Relaxed structures from a DFT study of these cases:
- a Si dangling bond (backed by three Si) with B in place of the Si near the interface of Al2O3 on Si(001)
- a Si dangling bond (backed by three Si) near the interface of Al2O3 on Si(001)

They can include metastable forms and reference structures, such as a clean host or a free molecule. Learned potentials proposed many of the starting structures, and made any amorphous part.

A periodic cell (Al54BH3O93Si103, charge +1, net moment 1 μB), relaxed in r2SCAN:
254
Lattice="10.8885 0 0 0 10.8885 0 0.0498 0.3116 31.9149" pbc="T T T"
O 1.468 4.25 0.035
O 4.047 7.099 0.11
Si 8.381 2.58 0.543
Si 0.249 5.295 0.518
Si 5.116 5.922 0.523
Si 6.018 10.429 0.486
Si 7.753 8.765 0.633
Si 10.709 0.439 0.672
Si 2.579 3.193 0.686
Si 3.051 8.259 0.71
Si 6.881 1.338 1.839
Si 1.395 6.963 1.803
Si 6.82 6.975 1.831
Si 1.448 1.552 1.947
Si 9.58 4.165 1.871
Si 9.508 9.699 1.88
Si 4.12 4.344 1.979
Si 4.326 9.681 1.995
Si 5.535 2.845 3.149
Si 2.86 0.164 3.229
Si 8.224 5.596 3.157
Si 0.053 8.321 3.173
Si 8.226 0.141 3.347
Si 0.028 2.858 3.317
Si 2.725 5.666 3.309
Si 5.561 8.272 3.368
Si 6.878 4.223 4.541
Si 1.438 9.683 4.549
Si 4.176 1.544 4.595
Si 1.403 4.252 4.639
Si 9.578 6.963 4.557
Si 9.59 1.503 4.681
Si 4.127 6.964 4.671
Si 6.901 9.645 4.702
Si 0.097 0.132 5.976
Si 5.513 0.166 5.989
Si 2.794 2.883 5.969
Si 8.221 2.899 5.98
Si 0.043 5.621 5.973
Si 5.517 5.568 5.954
Si 2.773 8.349 5.983
Si 8.269 8.289 6.016
Si 1.443 1.511 7.34
Si 6.88 1.525 7.348
Si 4.159 4.232 7.326
Si 9.586 4.254 7.341
Si 6.874 6.929 7.34
Si 1.423 6.976 7.336
Si 4.139 9.695 7.346
Si 9.632 9.668 7.347
Si 2.79 0.154 8.727
Si 8.262 0.152 8.698
Si 0.065 2.879 8.701
Si 5.513 2.889 8.703
Si 2.805 5.605 8.683
Si 8.238 5.597 8.728
Si 0.084 8.325 8.728
Si 5.513 8.318 8.697
Si 1.436 4.255 10.041
Si 6.896 9.676 10.05
Si 4.169 1.52 10.05
Si 9.603 1.513 10.086
Si 6.879 4.231 10.074
Si 4.163 6.949 10.067
Si 9.599 6.977 10.073
Si 1.425 9.685 10.097
Si 5.565 0.186 11.406
Si 2.791 2.875 11.393
Si 0.08 5.617 11.423
Si 2.789 8.3 11.433
Si 0.06 0.151 11.486
Si 8.207 2.855 11.456
Si 5.563 5.619 11.451
Si 8.245 8.33 11.461
Si 4.2 4.195 12.716
Si 9.575 4.259 12.737
Si 4.21 9.682 12.685
Si 1.461 1.532 12.791
Si 1.408 6.974 12.821
Si 6.889 1.487 12.879
Si 6.934 6.962 12.858
Si 9.55 9.701 12.867
Si 2.852 5.546 14.04
Si 10.897 2.901 14.104
Si 5.56 8.423 14.122
Si 2.885 11.007 14.074
Si 5.489 2.872 14.196
Si 8.307 5.567 14.24
Si 0.03 8.349 14.225
Si 8.229 0.16 14.346
Si 4.157 7.014 15.29
Si 1.478 4.197 15.368
Si 1.367 9.869 15.467
Si 4.118 1.492 15.56
Si 6.893 4.18 15.556
Si 9.693 1.531 15.671
Si 9.613 6.967 15.664
Si 6.79 9.695 15.72
B 0.632 0.769 16.043
Si 2.078 2.196 16.502
Si 2.654 8.239 16.625
Si 0.536 5.84 16.741
Si 5.705 5.894 16.654
Si 7.982 8.096 17.04
Si 5.605 0.448 17.107
Si 8.037 2.694 17.086
O 1.564 7.082 17.099
O 6.869 6.899 17.28
O 6.989 1.384 17.515
H 4.921 5.335 17.772
O 3.584 8.779 17.815
O 2.091 2.258 18.156
O 0.438 5.076 18.181
O 8.526 8.743 18.402
O 8.341 3.336 18.507
O 5.191 0.389 18.735
O 1.313 10.058 19.147
Al 0.993 3.624 19.226
Al 1.574 0.847 19.286
Al 7.008 0.872 19.433
Al 3.754 8.228 19.445
O 8.763 0.594 19.609
O 2.458 4.616 19.588
O 5.446 7.597 19.567
O 0.295 2.041 19.651
O 5.372 4.693 19.814
Al 1.139 6.042 19.758
O 7.907 5.594 19.862
O 2.231 7.479 19.945
Al 8.629 9.622 19.942
Al 6.241 6.128 20.036
O 10.675 7.207 20.084
Al 7.654 3.762 20.174
O 6.581 2.299 20.313
Al 0.816 8.796 20.306
O 6.888 10.138 20.308
Al 4.425 11.068 20.422
O 2.857 1 20.5
O 0.213 4.679 20.541
Al 9.814 1.577 20.638
Al 3.872 4.4 20.569
Al 9.116 6.609 20.709
O 4.274 9.368 20.692
O 10.143 9.618 20.817
Al 6.029 8.671 20.981
O 8.07 8.088 21.087
O 9.074 3.112 21.187
O 4.111 3.002 21.611
O 6.086 6.627 21.771
O 5.23 0.713 21.91
O 10.629 0.917 22.034
Al 2.77 1.899 22.041
O 6.922 4.051 22.05
O 3.392 5.484 21.986
Al 5.838 2.488 22.064
Al 10.439 4.401 22.144
O 1.384 9.216 22.067
O 9.079 5.668 22.236
O 1.494 3.126 22.336
Al 10.641 10.02 22.514
Al 4.638 6.452 22.744
O 6.213 9.126 22.739
O 7.36 1.656 22.902
Al 8.209 8.433 22.892
Al 6.665 10.916 22.91
Al 8.318 3.104 22.992
Al 2.167 4.633 22.972
O 0.715 5.595 23.034
Al 7.22 5.564 23.104
O 3.974 7.951 23.25
O 10 8.292 23.172
O 8.352 10.207 23.244
O 2.162 0.901 23.334
Al 2.424 8.768 23.382
Al 0.405 1.774 23.535
O 10.063 3.146 23.466
Al 10.904 6.977 23.939
O 5.29 2.719 23.955
O 5.48 5.555 23.971
O 7.651 7.137 23.956
O 10.741 10.817 24.236
O 7.94 4.335 24.315
Al 4.978 9.166 24.271
O 2.989 4.104 24.412
O 5.738 10.817 24.5
O 1.463 7.841 24.553
Al 4.75 4.191 24.702
O 3.207 9.762 24.691
Al 9.127 10.479 24.835
Al 2.167 0.438 25.089
Al 5.086 1.416 25.088
O 1.043 2.04 25.308
O 10.254 6.141 25.346
Al 8.87 5.051 25.593
Al 7.398 7.671 25.649
O 5.707 8.279 25.641
O 3.458 1.57 25.7
O 8.553 9.04 25.694
Al 2.316 3.153 25.855
O 8.562 0.609 26.181
Al 1.997 8.426 26.186
O 7.723 6.089 26.443
O 1.446 10.21 26.424
O 4.492 4.336 26.477
O 1.852 4.908 26.534
O 5.886 2.018 26.558
O 3.468 7.432 26.749
O 9.874 4.216 26.81
Al 0.284 5.732 26.906
Al 3.391 5.698 27.056
Al 7.362 1.368 27.178
O 0.797 7.51 27.168
Al 5.184 8.105 27.413
Al 8.233 9.745 27.362
O 2.735 2.889 27.733
Al 4.732 2.86 27.674
O 7.253 8.281 27.672
Al 0.417 10.857 27.729
Al 9.679 2.972 27.995
O 9.946 9.717 27.951
O 7.968 2.642 28.181
Al 7.619 6.582 28.169
O 7.057 10.881 28.212
O 10.625 1.514 28.331
O 5.657 6.537 28.258
O 4.684 9.419 28.38
O 9.44 6.883 28.531
Al 10.65 8.125 28.477
O 0.522 5.219 28.675
O 4.437 1.348 28.769
O 3.32 5.275 28.84
Al 2.708 1.535 28.944
Al 1.912 4.188 28.876
O 1.804 10.934 28.923
O 5.605 3.772 28.953
Al 5.459 10.748 29.114
O 7.965 5.219 29.294
Al 5.005 5.396 29.41
Al 7.287 3.632 29.53
Al 9.819 5.405 29.614
O 9.914 3.508 29.684
O 1.656 2.685 29.899
O 0.581 8.568 29.879
Al 10.86 2.067 30.171
Al 1.413 9.933 30.364
O 5.715 10.916 30.836
O 0.401 0.421 31.026
O 5.53 5.553 31.029
O 7.541 3.16 31.157
O 10.302 6.01 31.165
H 8.226 8.697 31.166
H 3.45 2.885 31.524
O 2.629 9.623 31.502
O 9.798 1.984 31.885

A periodic cell (Al54BH3O93Si103, charge +2), relaxed in r2SCAN:
254
Lattice="10.8885 0 0 0 10.8885 0 0.0498 0.3116 31.9149" pbc="T T T"
O 1.466 4.256 0.033
O 4.039 7.104 0.107
Si 8.372 2.58 0.536
Si 0.242 5.296 0.512
Si 5.107 5.925 0.515
Si 6.011 10.431 0.48
Si 7.748 8.767 0.624
Si 10.7 0.439 0.665
Si 2.575 3.194 0.676
Si 3.042 8.265 0.699
Si 6.874 1.34 1.834
Si 1.387 6.968 1.793
Si 6.813 6.978 1.82
Si 1.441 1.555 1.938
Si 9.573 4.165 1.863
Si 9.5 9.7 1.874
Si 4.112 4.348 1.973
Si 4.319 9.683 1.989
Si 5.527 2.848 3.143
Si 8.217 5.598 3.149
Si 2.853 0.167 3.221
Si 0.046 8.324 3.166
Si 8.219 0.143 3.342
Si 0.022 2.861 3.31
Si 2.716 5.671 3.302
Si 5.555 8.273 3.361
Si 6.872 4.226 4.531
Si 9.571 6.965 4.546
Si 1.432 9.686 4.538
Si 4.169 1.548 4.586
Si 1.395 4.255 4.629
Si 9.585 1.506 4.671
Si 4.12 6.968 4.661
Si 6.894 9.647 4.692
Si 5.512 5.57 5.949
Si 0.091 0.134 5.972
Si 5.506 0.169 5.985
Si 2.788 2.887 5.964
Si 8.215 2.902 5.975
Si 0.036 5.625 5.969
Si 8.264 8.291 6.012
Si 2.767 8.354 5.979
Si 1.436 1.514 7.329
Si 6.873 1.529 7.337
Si 4.152 4.236 7.318
Si 9.58 4.258 7.333
Si 6.868 6.933 7.329
Si 1.416 6.98 7.326
Si 4.134 9.699 7.338
Si 9.625 9.671 7.338
Si 2.783 0.16 8.726
Si 8.255 0.157 8.697
Si 0.06 2.882 8.7
Si 5.507 2.893 8.701
Si 2.799 5.61 8.682
Si 8.231 5.601 8.727
Si 0.078 8.328 8.727
Si 5.509 8.322 8.696
Si 4.164 1.524 10.044
Si 1.431 4.258 10.034
Si 6.892 9.68 10.044
Si 9.597 1.518 10.078
Si 6.873 4.235 10.067
Si 4.158 6.953 10.06
Si 9.592 6.981 10.066
Si 1.419 9.69 10.089
Si 5.559 0.19 11.41
Si 2.788 2.879 11.398
Si 0.075 5.621 11.424
Si 2.787 8.309 11.434
Si 0.053 0.155 11.485
Si 8.203 2.86 11.457
Si 5.555 5.622 11.454
Si 8.241 8.335 11.465
Si 4.198 4.195 12.718
Si 9.569 4.266 12.732
Si 4.203 9.691 12.686
Si 1.451 1.537 12.786
Si 1.403 6.981 12.813
Si 6.885 1.493 12.875
Si 6.925 6.966 12.853
Si 9.543 9.71 12.862
Si 2.848 5.554 14.045
Si 10.887 2.905 14.109
Si 5.553 8.431 14.131
Si 2.876 11.016 14.085
Si 5.49 2.879 14.211
Si 8.299 5.568 14.244
Si 0.028 8.357 14.223
Si 8.222 0.165 14.351
Si 4.161 7.011 15.294
Si 1.478 4.194 15.359
Si 1.364 9.866 15.471
Si 4.116 1.498 15.564
Si 6.9 4.179 15.568
Si 9.61 6.973 15.645
Si 9.689 1.529 15.671
Si 6.782 9.707 15.72
B 0.628 0.763 16.048
Si 2.067 2.194 16.517
Si 2.66 8.242 16.633
Si 0.535 5.846 16.737
Si 5.706 5.893 16.666
Si 7.984 8.103 17.044
Si 5.596 0.461 17.139
Si 8.041 2.688 17.108
O 1.563 7.086 17.08
O 6.872 6.908 17.263
O 6.983 1.39 17.524
H 4.93 5.334 17.787
O 3.592 8.78 17.816
O 2.079 2.257 18.159
O 0.427 5.081 18.163
O 8.54 8.757 18.387
O 8.374 3.334 18.516
O 5.176 0.401 18.755
O 1.312 10.07 19.134
Al 1.562 0.859 19.295
Al 0.93 3.65 19.26
Al 7 0.864 19.469
Al 3.761 8.226 19.452
O 8.756 0.592 19.62
O 2.4 4.627 19.628
O 5.452 7.596 19.568
O 0.28 2.046 19.666
O 5.315 4.72 19.807
Al 1.121 6.067 19.765
O 7.899 5.58 19.871
O 2.227 7.491 19.938
Al 8.631 9.606 19.949
Al 6.232 6.117 20.057
O 10.669 7.24 20.074
Al 7.691 3.754 20.198
O 6.585 2.318 20.31
Al 0.816 8.815 20.308
O 6.891 10.116 20.296
O 2.827 1.009 20.526
O 0.103 4.738 20.505
Al 4.393 11.077 20.453
Al 3.837 4.413 20.587
Al 9.811 1.553 20.663
Al 9.14 6.567 20.723
O 4.269 9.371 20.696
O 10.148 9.641 20.818
Al 6.027 8.666 20.984
O 8.091 8.072 21.084
O 9.089 3.093 21.215
O 4.092 3.006 21.618
O 6.091 6.64 21.779
O 5.255 0.716 21.898
Al 2.687 1.971 22.03
O 6.925 4.054 22.048
O 3.399 5.514 21.995
O 10.622 0.913 22.065
Al 5.831 2.498 22.069
O 1.382 9.232 22.075
O 1.458 3.254 22.223
Al 10.492 4.366 22.161
O 9.085 5.641 22.259
Al 10.626 10.012 22.525
O 6.214 9.131 22.737
Al 4.651 6.463 22.76
O 7.368 1.662 22.904
Al 8.207 8.424 22.886
Al 6.674 10.923 22.91
Al 8.327 3.109 23.005
Al 2.171 4.68 22.978
O 0.718 5.631 23.032
Al 7.231 5.559 23.112
O 9.999 8.298 23.178
O 8.355 10.202 23.236
O 3.975 7.952 23.268
O 2.1 1.01 23.358
Al 2.429 8.776 23.384
O 10.074 3.13 23.506
Al 0.328 1.705 23.634
O 5.292 2.723 23.949
O 5.481 5.548 23.978
Al 10.902 6.99 23.954
O 7.648 7.137 23.959
O 7.938 4.33 24.325
Al 4.981 9.186 24.264
O 10.71 10.818 24.263
O 2.969 4.082 24.402
O 5.764 10.827 24.505
O 1.464 7.865 24.568
O 3.227 9.835 24.612
Al 4.735 4.186 24.699
Al 9.093 10.471 24.844
Al 2.195 0.45 25.098
Al 5.098 1.422 25.086
O 1.021 2.013 25.386
O 10.252 6.144 25.352
Al 8.864 5.057 25.598
Al 7.38 7.67 25.649
O 5.693 8.288 25.642
O 3.469 1.589 25.705
O 8.535 9.035 25.702
Al 2.303 3.154 25.868
O 8.553 0.608 26.187
Al 1.966 8.404 26.219
O 7.714 6.093 26.447
O 1.469 10.195 26.418
O 4.473 4.334 26.473
O 1.844 4.912 26.529
O 5.886 2.025 26.56
O 9.865 4.222 26.818
O 3.452 7.435 26.753
Al 0.273 5.722 26.913
Al 3.382 5.699 27.061
Al 7.354 1.367 27.184
O 0.775 7.499 27.19
Al 5.174 8.109 27.416
Al 8.223 9.742 27.371
O 2.724 2.893 27.743
Al 4.72 2.857 27.668
O 7.238 8.282 27.683
Al 0.416 10.864 27.705
O 9.946 9.719 27.945
Al 9.671 2.971 27.995
O 7.962 2.639 28.186
Al 7.605 6.582 28.173
O 7.048 10.88 28.218
O 10.618 1.513 28.33
O 5.641 6.535 28.252
O 4.669 9.417 28.387
O 9.422 6.886 28.547
Al 10.631 8.126 28.494
O 0.512 5.213 28.682
O 4.428 1.346 28.766
O 3.307 5.277 28.845
Al 2.7 1.533 28.944
Al 1.904 4.186 28.89
O 1.791 10.933 28.916
O 5.592 3.768 28.952
Al 5.448 10.747 29.111
O 7.95 5.215 29.296
Al 4.995 5.393 29.406
Al 7.273 3.628 29.527
Al 9.804 5.401 29.614
O 9.904 3.504 29.688
O 1.651 2.68 29.911
O 0.564 8.563 29.898
Al 10.853 2.061 30.159
Al 1.402 9.934 30.356
O 5.704 10.921 30.836
O 0.39 0.419 31.023
O 5.52 5.551 31.027
O 7.526 3.16 31.158
O 10.285 6.008 31.168
H 8.227 8.7 31.16
H 3.453 2.888 31.522
O 2.621 9.634 31.498
O 9.786 1.983 31.889

A periodic cell (Al54BH3O93Si103), relaxed in r2SCAN:
254
Lattice="10.8885 0 0 0 10.8885 0 0.0498 0.3116 31.9149" pbc="T T T"
O 1.458 4.247 0.038
O 4.04 7.096 0.112
Si 0.241 5.295 0.527
Si 5.111 5.921 0.532
Si 6.009 10.43 0.495
Si 8.373 2.579 0.551
Si 7.744 8.765 0.643
Si 10.702 0.439 0.682
Si 2.57 3.191 0.697
Si 3.045 8.255 0.718
Si 6.873 1.337 1.847
Si 1.388 6.962 1.813
Si 6.812 6.973 1.841
Si 9.571 4.165 1.879
Si 9.502 9.698 1.889
Si 1.439 1.551 1.958
Si 4.113 4.342 1.986
Si 4.317 9.68 2.003
Si 2.851 0.161 3.239
Si 5.526 2.843 3.159
Si 8.215 5.593 3.168
Si 0.044 8.319 3.182
Si 0.018 2.857 3.327
Si 2.719 5.663 3.318
Si 8.218 0.14 3.356
Si 5.552 8.271 3.377
Si 4.167 1.542 4.607
Si 6.869 4.221 4.554
Si 9.569 6.961 4.57
Si 1.429 9.681 4.562
Si 9.581 1.502 4.694
Si 1.395 4.25 4.651
Si 4.118 6.963 4.683
Si 6.892 9.644 4.714
Si 0.088 0.131 5.985
Si 5.505 0.164 5.998
Si 2.785 2.881 5.978
Si 8.212 2.897 5.989
Si 0.036 5.619 5.981
Si 5.508 5.567 5.962
Si 2.764 8.346 5.991
Si 8.259 8.288 6.024
Si 4.15 4.23 7.338
Si 1.414 6.973 7.349
Si 1.434 1.509 7.354
Si 6.871 1.524 7.362
Si 9.578 4.252 7.353
Si 6.864 6.928 7.353
Si 4.13 9.692 7.357
Si 9.623 9.666 7.36
Si 2.782 0.152 8.732
Si 8.254 0.151 8.704
Si 0.056 2.878 8.707
Si 5.503 2.888 8.708
Si 2.796 5.602 8.689
Si 8.231 5.595 8.733
Si 0.075 8.323 8.733
Si 5.503 8.316 8.702
Si 4.159 1.52 10.061
Si 9.594 1.512 10.099
Si 6.87 4.231 10.083
Si 1.426 4.255 10.052
Si 4.153 6.947 10.078
Si 9.591 6.976 10.085
Si 1.416 9.683 10.108
Si 6.886 9.675 10.06
Si 5.556 0.186 11.405
Si 2.783 2.875 11.392
Si 0.071 5.618 11.427
Si 2.778 8.296 11.435
Si 0.054 0.151 11.49
Si 8.196 2.853 11.457
Si 5.558 5.621 11.45
Si 8.237 8.33 11.46
Si 4.193 4.198 12.72
Si 9.566 4.255 12.745
Si 4.203 9.678 12.689
Si 1.458 1.531 12.799
Si 1.4 6.97 12.834
Si 6.88 1.485 12.887
Si 6.93 6.962 12.866
Si 9.544 9.697 12.874
Si 2.848 5.543 14.035
Si 10.895 2.901 14.099
Si 5.556 8.421 14.115
Si 2.885 11.007 14.066
Si 5.481 2.871 14.188
Si 8.302 5.571 14.239
Si 0.023 8.349 14.227
Si 8.223 0.16 14.344
Si 4.144 7.022 15.289
Si 1.466 4.207 15.375
Si 1.361 9.88 15.465
Si 4.107 1.495 15.564
Si 6.879 4.185 15.553
Si 9.686 1.538 15.672
Si 9.602 6.972 15.681
Si 6.783 9.691 15.726
B 0.627 0.782 16.04
Si 2.076 2.209 16.492
Si 5.694 5.901 16.648
Si 2.641 8.243 16.619
Si 0.524 5.846 16.733
Si 7.97 8.098 17.036
Si 5.6 0.445 17.086
Si 8.03 2.702 17.071
O 1.556 7.087 17.117
O 6.857 6.895 17.302
O 6.986 1.386 17.511
H 4.9 5.345 17.761
O 3.568 8.785 17.815
O 2.083 2.269 18.155
O 0.433 5.081 18.185
O 8.508 8.74 18.411
O 8.322 3.335 18.505
O 5.196 0.389 18.73
Al 1.005 3.624 19.207
O 1.303 10.067 19.161
Al 1.573 0.857 19.276
Al 7.003 0.881 19.409
Al 3.74 8.239 19.441
O 8.76 0.599 19.605
O 2.469 4.622 19.577
O 5.431 7.604 19.579
O 0.296 2.049 19.657
Al 1.135 6.045 19.738
O 5.388 4.688 19.819
O 7.906 5.6 19.861
Al 8.62 9.631 19.936
Al 6.242 6.137 20.022
O 2.224 7.484 19.955
O 10.67 7.208 20.084
Al 7.636 3.766 20.158
O 6.575 2.293 20.317
Al 0.807 8.797 20.306
O 6.883 10.155 20.323
Al 4.43 11.077 20.407
O 2.861 1.007 20.491
O 0.234 4.676 20.547
Al 9.808 1.587 20.629
Al 3.877 4.403 20.56
Al 9.106 6.622 20.7
O 4.266 9.38 20.69
O 10.131 9.616 20.822
Al 6.019 8.685 20.975
O 8.056 8.094 21.089
O 9.064 3.122 21.181
O 4.111 3.009 21.611
O 6.086 6.616 21.771
O 5.212 0.719 21.916
O 10.614 0.922 22.034
Al 2.785 1.888 22.039
O 3.389 5.482 21.983
Al 5.835 2.49 22.061
O 6.916 4.05 22.053
Al 10.423 4.413 22.132
O 1.374 9.216 22.071
O 9.072 5.68 22.231
O 1.502 3.107 22.353
Al 10.634 10.025 22.512
Al 4.634 6.453 22.738
O 6.201 9.126 22.74
O 7.353 1.657 22.905
Al 8.203 8.435 22.889
Al 6.655 10.918 22.905
Al 8.312 3.107 22.984
Al 2.161 4.628 22.964
O 0.709 5.59 23.037
Al 7.212 5.568 23.096
O 3.967 7.951 23.249
O 9.992 8.293 23.176
O 2.165 0.886 23.329
O 8.34 10.207 23.25
Al 2.415 8.767 23.381
Al 0.411 1.793 23.514
O 10.059 3.158 23.456
Al 10.897 6.975 23.935
O 5.283 2.722 23.959
O 5.472 5.561 23.974
O 7.644 7.14 23.956
O 10.74 10.815 24.237
O 7.936 4.34 24.312
Al 4.971 9.165 24.27
O 2.983 4.113 24.413
O 5.725 10.818 24.498
O 1.456 7.837 24.552
Al 4.743 4.196 24.7
O 3.193 9.75 24.706
Al 9.125 10.48 24.835
Al 2.149 0.438 25.085
Al 5.075 1.417 25.088
O 1.037 2.048 25.295
O 10.248 6.143 25.346
Al 8.865 5.052 25.591
Al 7.393 7.673 25.646
O 5.702 8.281 25.643
O 3.446 1.569 25.7
O 8.547 9.042 25.699
Al 2.311 3.156 25.85
O 8.555 0.611 26.181
Al 1.995 8.433 26.179
O 7.718 6.092 26.444
O 1.434 10.215 26.428
O 4.487 4.337 26.478
O 1.847 4.91 26.534
O 5.877 2.017 26.56
O 9.868 4.216 26.81
O 3.464 7.433 26.751
Al 0.28 5.736 26.904
Al 3.385 5.699 27.057
Al 7.356 1.37 27.178
O 0.793 7.514 27.165
Al 5.179 8.107 27.415
Al 8.226 9.747 27.364
O 2.729 2.891 27.733
Al 4.726 2.863 27.676
O 7.247 8.283 27.676
Al 0.411 10.857 27.739
Al 9.673 2.974 27.997
O 9.937 9.719 27.953
O 7.962 2.645 28.181
Al 7.614 6.584 28.17
O 7.051 10.884 28.213
O 10.617 1.515 28.335
O 5.651 6.538 28.259
O 4.681 9.423 28.379
O 9.436 6.885 28.53
Al 10.645 8.127 28.473
O 0.517 5.223 28.674
O 4.431 1.352 28.772
O 3.315 5.276 28.841
Al 2.702 1.539 28.947
Al 1.905 4.19 28.88
O 1.8 10.936 28.928
O 5.601 3.775 28.954
Al 5.454 10.75 29.121
O 7.961 5.221 29.294
Al 4.999 5.399 29.416
Al 7.282 3.635 29.534
Al 9.816 5.408 29.618
O 9.91 3.512 29.684
O 1.647 2.688 29.898
O 0.577 8.575 29.872
Al 10.851 2.07 30.182
Al 1.408 9.936 30.372
O 5.71 10.917 30.84
O 0.397 0.423 31.031
O 5.525 5.555 31.033
O 7.54 3.161 31.158
O 10.301 6.012 31.166
H 8.214 8.702 31.172
H 3.435 2.883 31.53
O 2.627 9.615 31.501
O 9.793 1.985 31.884
